Calculated properties

MnFe2Ga (No. 123) by PBEsol → formation enthalpy -0.1 eV per atom
RuCo2IrRh2Al6 (No. 25) by vdW-DF-C09 (remark: doubtful: it includes the strain energy of another functional's geometry) → formation enthalpy -0.8 eV per atom